{"formula": "CsTiSeS2(100) slab", "sg": "P-1, No. 2", "case": "16.1 Å film", "xc": "HSEsol+SOC", "calculated Eg^dir [eV]": 1.844}
{"formula": "scandium hafnium nitride (ScHf6N8)", "sg": "Fm-3m, No. 225", "case": "Vac_{Hf} (q = 0), 30-atom cell", "xc": "HSE06 hybrid DFT", "mean density of states in a window of roughly ±0.4 eV centred on EF [states/eV per atom]": 0.076}